{"formula": "Mo(110) slab with a p(2×1) array of O adatoms in threefold-coordinated hollows (½ monolayer)", "case": "surface Mo atom (bonded to O and 10 Mo, and to S of the adsorbate; 1.1 Å below the adsorbate-free surface's top heavy atom) beside intact adsorbed EtSH, coverage 0.89 per nm²", "xc": "r2SCAN on r2SCAN+rVV10 geometries", "remark": "at best metastable, as a reacted form is lower", "Bader charge of Mo (ground state) [e]": 0.49, "Bader charge of Mo (with the core hole, counting its charge) [e]": 0.04}
{"formula": "Ru(0001), with a full layer of H in fcc hollows", "case": "recoil ejection of H from the surface, kick along the outward normal to the H atom, which has 3 H-Ru bonds to the surface and is outermost, 1.01 nm² cell at 0 K", "xc": "PBEsol on r2SCAN geometries", "remark": "the same calculation in r2SCAN missed its lab check on differences between elements' cohesive energies", "frozen-atom removal energy (to take neutral H far away with every atom frozen) [eV]": 3.06}
{"formula": "first intermediate in the aqueous cleavage of the Si-H bond of Si(OSiH3)(SiH3)(OH)-H (a cluster model of silicon with oxygen) by OH⁻", "case": "3 further explicit waters, etchant at 1 mol/L, associative path; at this point: adduct", "xc": "B3LYP-D4/C-PCM", "Si-H distance (bond to the leaving group) [Å]": 1.498}
{"formula": "amorphous multicomponent oxide with In, Ga and Zn cations in a mole ratio of 1:3:6", "case": "Zn atom (with a share of the trapped electrons; neighbours O at 1.91 and 1.97 Å; nearest metal In at 2.61 Å; 3.76 Å from the defect) at interstitial H (charge -1; as a hydroxyl; nearest metals Zn at 2.4 Å, Zn at 2.4 Å, Zn at 2.6 Å, Ga at 2.7 Å and Ga at 2.8 Å)", "xc": "LAK on r2SCAN geometries", "remark": "such values missed their lab check; a learned potential made the glass; metals trap two of the electrons, and in HSE06 such forms are almost never as stable as charge +1; includes a lasting rearrangement of the glass", "quadrupole coupling C_Q of ⁶⁷Zn [MHz]": 42.1, "field-gradient asymmetry η": 0.35}
{"formula": "reaction IrF6(g) + 3/2 SiHCl3(g) + 3/2 H2(g) → Ir(s) + 3/2 SiF4(g) + 9/2 HCl(g)", "xc": "optB88-vdW//rev-vdW-DF2", "remark": "this method missed its lab check, putting depositions too far uphill", "electronic reaction energy [eV]": -9.88, "reaction free energy with each gas at 1 bar (200 °C) [eV]": -11.18, "reaction free energy with each gas at 1 bar (300 °C) [eV]": -11.44, "reaction free energy with each gas at 1 bar (400 °C) [eV]": -11.71}
{"formula": "atomic Cl adsorbed on Si-terminated NiSi2(111) precovered with 3.3 (EtCp) per nm²", "case": "1.54 nm² cell", "xc": "optB88-vdW//rev-vdW-DF2", "remark": "the same calculation in rev-vdW-DF2 missed its lab check on clean surfaces; the layer rearranges into a lower form than its reference; the search may have missed a lower arrangement of the layer; the clean surface's cell may differ in width", "change in adsorption energy from the clean surface (positive if weaker) [eV]": 0.34}
{"formula": "amorphous SiO₂ containing one OH for every six silicon atoms (simulated as Si₃₆O₇₅H₆)", "case": "reaction Si-O + HF → Si-F + H-O of one molecule with one Si-O bond, at one 1.62 Å bond picked for a low product, with the attacked Si bonded to 4 O, and the leaving O to 2 Si at an angle of 138° to the bond", "xc": "transition-state theory on r2SCAN+rVV10", "remark": "not checked against measurements; the glass is a bond-switching model; may be several orders of magnitude too high; no tunnelling or back reaction", "log10 of the rate constant in s⁻¹ (once the molecule is beside the bond, 25 °C)": -9.1, "log10 of the rate per bond in s⁻¹ (in equilibrium with the gas at 1 bar, 25 °C)": -9.1}
{"formula": "RuAl (CsCl structure) Σ3 (112)[11̄0] STGB containing Mo substituted for Al", "case": "1.15 solute atoms per nm²", "xc": "RPBE", "remark": "not checked against measurements", "segregation energy from the same sort of site in bulk RuAl (negative if bound) (most stable site) [eV]": -0.47}
{"formula": "non-crystalline SiO₂ with 4.1 surface OH groups per square nanometer", "case": "reaction O-H* + Ru(cymene)(chd) → O-Ru(chd)(cymene·H)* (Ru(cymene)(chd) = (1,3-cyclohexadiene)(p-cymene)ruthenium) at a full inhibitor layer of bis(dimethylamino)dimethylsilane (bound by SiMe2(NMe2)2 + H* → SiC4H12N* + C2H7N; 2.1 per nm²), less one molecule per cell,, 1.45 nm² cell", "xc": "r2SCAN+rVV10", "remark": "one patch of a glass that a learned potential made; the reference layer relaxed to a lower form; the slab has a lower form", "Bader charge of the reacting O atom at the transition state [e]": -1.52, "Bader charge of the reacting H atom at the transition state [e]": 0.38, "Bader charge of the reacting Ru atom at the transition state [e]": 0.75, "Bader charge of the reacting C atom at the transition state [e]": -0.16}
{"formula": "aqueous [In(C7H6N2)(H2O)5]³⁺", "case": "octahedral, singlet, ligand bound by 1 ring N, protonated at ring N; ligand, in any protonation state: benzimidazole", "xc": "B3LYP-D4/C-PCM with 12 explicit outer waters", "mean bond length from In to the ligand's ring N [Å]": 2.189, "mean bond length from In to water [Å]": 2.212, "number of hydrogen bonds donated to the outer waters": 9, "number of hydrogen bonds accepted from the outer waters": 1}
{"formula": "gas-phase reaction Ga(SiMe3)Cl2 → GaCl2 + SiMe3", "xc": "PBE0-D3(BJ)", "remark": "not checked against measurements", "bond dissociation enthalpy at 298 K [kJ/mol]": 294.4, "reaction entropy at 298 K and 1 bar [J/(mol K)]": 158}
{"formula": "ClF₃ on clean NiAl(110)", "case": "coverage 1.08 per nm², reacted: split into Cl (on Al and Ni) and 3 × F (on Al), 3 Cl-F bonds opened", "xc": "vdW-DF2", "shortest bond from adsorbate F to surface Al [Å]": 1.68}
{"formula": "SiBrI₂(a) → SiI₂(a) + Br(a) on the Si-terminated (101̄2) face of NbSi₂", "xc": "harmonic transition-state theory on RPBE//rev-vdW-DF2", "log10 of the forward rate constant in s⁻¹ (200 °C)": 9.4, "log10 of the forward rate constant in s⁻¹ (300 °C)": 9.9, "log10 of the forward rate constant in s⁻¹ (400 °C)": 10.3}
{"formula": "added B atom in a-TiN", "case": "relaxed from the largest voids, mean over sites", "xc": "DFT (r2SCAN)", "remark": "not checked against measurements; a learned potential made the glass", "solution energy (against bulk B) [eV]": 0.52}
{"formula": "*CH₃C(O)NCH + *O → *CH₃C(O)NC + *OH on Rh(111)", "xc": "non-spin-polarized r2SCAN+rVV10//rev-vdW-DF2", "remark": "the same calculation in rev-vdW-DF2 missed its lab check; these minima needn't be the lowest", "forward barrier from the local minimum just before the transition state [eV]": 1.203, "reverse barrier from the local minimum just after the transition state [eV]": 1.418}
{"formula": "amorphous InGaZnO4 (cooled at 3 K/ps)", "case": "O atom (bonded to 1 In, 1 Ga and 1 Zn; 3.07 Å from the defect) at interstitial H (charge +1; as a hydroxyl; nearest metals Zn at 2.5 Å, Zn at 2.6 Å, In at 2.7 Å, Zn at 2.9 Å and Zn at 3.0 Å)", "xc": "DFT (r2SCAN)", "remark": "such values missed their lab check; a learned potential made the glass", "quadrupole coupling C_Q of ¹⁷O [MHz]": 5.13, "field-gradient asymmetry η": 0.50}
{"formula": "La–Ga co-doped polar o-phase Hf₀.₅Zr₀.₅O₂ (Pca2_1) with La on 6.25% and Ga on 6.25% of cation sites, compensated by vacancies on 3.12% of O sites", "case": "stress-free, one quasi-random Hf14Zr14La2Ga2O62 cell, single domain, axis 1 the long one and 3 along the polarization as counted from fluorite", "xc": "r2SCAN+rVV10", "remark": "not checked against measurements", "piezoelectric constant d33 [pm/V]": -2.6, "piezoelectric constant d31 [pm/V]": -1.3, "piezoelectric constant d32 [pm/V]": -2.9, "piezoelectric constant d15 [pm/V]": -1.9, "piezoelectric constant d24 [pm/V]": 5.4, "piezoelectric constant d33,f of a clamped film (along c) [pm/V]": -4.05}
{"formula": "3C-SiC", "sg": "F-43m", "case": "P on Si's site next to a vacancy of C, in its lowest form at each charge", "xc": "DD-r2SCAN", "remark": "not checked against measurements", "lowest principal value of the elastic dipole (positive if it expands the crystal) (charge 0) [eV]": -19.3, "middle principal value of the elastic dipole (positive if it expands the crystal) (charge 0) [eV]": -1.5, "highest principal value of the elastic dipole (positive if it expands the crystal) (charge 0) [eV]": 12.3}
{"formula": "the reaction SiHF* → SiH* + F* on Ni/Si-terminated NiSi(111)", "xc": "r2SCAN+rVV10//rev-vdW-DF2", "remark": "the same calculation in rev-vdW-DF2 missed its lab check; the surface itself rearranges", "activation barrier from the adsorbed reactant [eV]": 0.25}
{"formula": "dissociation of adsorbed SiBr₂Cl₂ into adsorbed SiBr₂Cl and adsorbed Cl on the Si-terminated (021) surface of C49-TiSi₂ (indexed with a < c < b)", "xc": "r2SCAN+rVV10//rev-vdW-DF2", "remark": "the same calculation in rev-vdW-DF2 missed its lab check", "activation barrier from the adsorbed reactant [eV]": 0.69, "energy of the transition state relative to the gas-phase reactant [eV]": 0.27}
{"formula": "HfO₂(1̄11) (monoclinic, fluorinated, F coverage 18.3 nm⁻²)", "case": "Cl atom (bonded to Hf, and to Hf of the surface) of intact adsorbed HfCl4, coverage 0.76 per nm²", "xc": "r2SCAN on r2SCAN+rVV10 geometries", "remark": "the surface is metastable, as it has a lower form; partly dissociated, with a bond stretched by over 18%; a bond of the surface opens", "Bader charge of Cl (ground state) [e]": -0.63, "Bader charge of Cl (with the core hole, counting its charge) [e]": 0.07, "adsorbate's gain of Bader electrons with the core hole (which overstates the charge transfer)": 0.21}
{"formula": "Ni₂Al₃", "sg": "No. 164", "case": "(112̄1) face, outer planes as cut: Ni/Al/Ni/Al at depths of 0.0/0.3/0.5/0.9 Å, axes: 4.0 × 4.0 × 4.9 Å", "xc": "r2SCAN+rVV10//rev-vdW-DF2", "remark": "not checked against measurements", "work function [eV]": 4.47}
{"formula": "clean α-Al₂O₃(0001)", "case": "etch step (*Cl)2(*O)3AlCl → the surface without it + AlCl3(g) (AlCl3 leaving; once the site has reacted with 3 HCl), 1.37 nm² cell", "xc": "r2SCAN+rVV10", "remark": "not checked against measurements", "reaction energy (to the separated products) [eV]": 5.92}
{"formula": "isolated neutral P–K diatomic system", "case": "lowest electronic state found, relative to the separate atoms", "xc": "scalar-relativistic Hartree-Fock", "remark": "not checked against measurements", "interaction energy (1.6 Å apart) [eV]": 9.915, "interaction energy (1.8 Å apart) [eV]": 6.002, "interaction energy (2 Å apart) [eV]": 3.889, "interaction energy (2.2 Å apart) [eV]": 1.895, "interaction energy (2.4 Å apart) [eV]": 0.790, "interaction energy (2.6 Å apart) [eV]": 0.243}